HSE06 on r2SCAN geometries gives interstitial Li at the (110) antiphase boundary in cubic SiC (F-43m) (after shear displacement parallel to the boundary plane, starting from the ideal structure, defect charge q = +1) (remark: not checked against measurements) a segregation energy (on the lowest site in the fault, negative if bound) of 0.390 eV and a segregation energy (on the lowest site near the fault, negative if bound) of -0.035 eV.